First-principles data

crystal & space group & theory & result \\
\hline
Sr2Ca6IrPt & Fm-3m & r2SCAN & ħω_p 3.28 eV; √⟨v_F²⟩ 4.75 ×10⁵ m/s; λ × ρ$_{0}$ 22.7 ×10⁻¹⁶ Ω m² \\
monoclinic Sr$_{3}$Cu$_{2}$As$_{4}$ & C2/m & r2SCAN & ħω_p 1.00 eV; √⟨v_F²⟩ 4.62 ×10⁵ m/s; λ × ρ$_{0}$ 263 ×10⁻¹⁶ Ω m²; ω$_{p}$,min 0.37 eV; Drude plasma energy (maximum over directions) 1.44 eV; ρλ product along the best axis 146 ×10⁻¹⁶ Ω m² \\